Computed values

## NaTaO3 perovskite, biaxially strained (001) film, ε = -2%, Pnma structure, a_pc ≤ b_pc, single domain, clamped (constant strain), T = 0 K
r²SCAN+rVV10 with PBEsol's Born charges and ε∞ results
remark: this method missed its lab check; a very soft mode makes the permittivity uncertain normal to the film; functionals disagree over twofold along one direction; the soft mode is very sensitive to the pseudopotentials
lowest principal static permittivity: 61.8
middle principal static permittivity: 63.8
highest principal static permittivity: 550

## gas-phase reaction AlH3(NEtMe2) → AlH(NEtMe2) + H2
ωB97M(2)//PBE0-D3(BJ) results
remark: not checked against measurements
activation enthalpy at 298 K (one step): 280.4 kJ/mol

## c-Si (Fd-3m) at a substitutional Tl doping level of 7.7×10²⁰ cm⁻³ (atomic fraction 1.56%), neutral dopants in a periodic supercell, undoped r2SCAN lattice parameters, without SOC
TASK on r²SCAN geometries results
remark: not checked against measurements
spectral weight kept by the unfolded band (at the Fermi surface): 67 %
share of the band on Tl (at the Fermi surface): 12 %
share of the band on the replaced atom before doping (at the Fermi surface): 1.6 %

## amorphous oxide with a metal composition of In:Ga:Zn = 1:2:1, O atom (neighbours Ga at 1.81 Å (which has 3 O), Ga at 1.84 Å (4 O); 2.44 Å from the defect) at interstitial H (charge 0; as H on metal; nearest metals Ga at 1.7 Å, Ga at 2.7 Å, In at 2.9 Å, Ga at 3.0 Å and Ga at 3.1 Å)
LAK on r²SCAN geometries results
remark: a learned potential made the glass; this form is never the stable one in HSE06
net s spin on the atom (in its PAW sphere): 0.004 electrons
net p spin on the atom (in its PAW sphere): 0.230 electrons

## amorphous Si2N2O with 1.7 NH2, 3.4 OH and 3.4 NH per nm², reaction O-H* + BCl3 → O-BCl2* + HCl, 1.18 nm² cell
r²SCAN+rVV10 results
remark: its edge-sharing tetrahedra may be unusually reactive; one patch of a glass that a learned potential made; the slab has a lower form
length of the new B-O bond in the product: 1.32 Å

## HI on amorphous Al2O3 with 7.2 OH/nm², molecularly adsorbed at 0.90 per nm²
r²SCAN+rVV10 results
remark: one small patch, and a learned potential made the glass; the surface is metastable, as it has a lower form; at best metastable, as a reacted form is lower in r2SCAN+rVV10
deformation energy of the surface: 0.05 eV
deformation energy of the adsorbate: 0.02 eV
interaction energy of the deformed adsorbate and surface: -0.54 eV
nonlocal dispersion term of the adsorption energy: -0.18 eV
zero-point energy change on adsorption: 0.04 eV
highest harmonic wavenumber of the adsorbate: 1819 cm-1

## F2/TiN(100), clean surface, coverage 0.86 per nm², reacted: split into 2 × F (on Ti), 1 F-F bond opened
vdW-DF2 results
remark: the same calculation in r2SCAN+rVV10 missed its lab check
reactive adsorption energy from the gas (negative if exothermic): -9.00 eV

## α-quartz silicon(IV) oxide (P3_221, no. 154), F at an interstitial site adjacent to Si-site Sn, in the q = -1 charge state
r2SCAN results
remark: such values missed their lab check
initial-state O 1s binding-energy shift from the perfect crystal (one atom 3.0 Å from the defect's centre, the higher in value of 2 sorts there): -1.05 eV
initial-state O 1s binding-energy shift from the perfect crystal (one atom 3.1 Å from the defect's centre, the lower in value of 2 sorts there): -0.91 eV
initial-state O 1s binding-energy shift from the perfect crystal (one atom 3.1 Å from the defect's centre, the higher in value of 2 sorts there): -0.70 eV
initial-state O 1s binding-energy shift from the perfect crystal (one atom 3.2 Å from the defect's centre): -0.96 eV
initial-state Si 2p binding-energy shift from the perfect crystal (one atom 3.3 Å from the defect's centre): -0.77 eV
initial-state O 1s binding-energy shift from the perfect crystal (one atom 3.4 Å from the defect's centre): -0.78 eV

## SrTiO3 perovskite, (001) film clamped to the lattice of SrMoO3, space group Ima2, pseudocubic axes a ≤ b
PBEsol results
remark: the same calculation in r2SCAN+rVV10 missed its lab check; the cell is polar, so this may be a frozen ferroelectric's response; r2SCAN+rVV10 missed a lab check of how strain shifts anatase's soft mode; omits the quantum motion that keeps real SrTiO3 non-polar
soft-mode frequency along a: 45 cm-1
soft-mode frequency along b: 45 cm-1
soft-mode frequency along c: 58 cm-1
soft-mode share of the ionic permittivity along a: 0.32
soft-mode share of the ionic permittivity along b: 0.32
soft-mode share of the ionic permittivity along c: 0.20

## InGaZnO4 (indium gallium zinc oxide) (P2/m, no. 10), O-site P, cation-ordered structure, O site coordinated by 3 In + 1 Zn, average distance 2.12 Å, total magnetic moment 0 μB for q = +7 and 1 μB for q = +6, metastable configuration for q = +6
HISS results
remark: it has rearranged away from the named sites; one charge is never the lowest (negative U); an unsure charge correction; this method missed its lab check
transition level above valence band (+7/+6): 2.36 eV
transition level below conduction band (+7/+6): 1.69 eV

## (110) surface of ZnF2 with one extra ZnF2 unit, reaction Zn(acac)* + F* + Hacac(g) → Zn(acac)2* + HF(g) at the added Zn atom (originally bonded to 5 F), 1.65 nm² supercell
RPBE//r²SCAN+rVV10 results
remark: not checked against measurements
reaction energy of the ligand's uptake: 0.93 eV

## polar orthorhombic (Pca21) Hf0.5Zr0.5O2 with La on 6.25% of the cation sites and compensating vacancies on 1.56% of the O sites, in-plane lattice fixed to the polar phase's (001) plane at -1% biaxial strain, most stable orientation of this phase, one Hf15Zr15La2O63 special quasirandom structure
LDA results
remark: not checked against measurements
energy relative to the polar Pca21 film: 0.0 meV per formula unit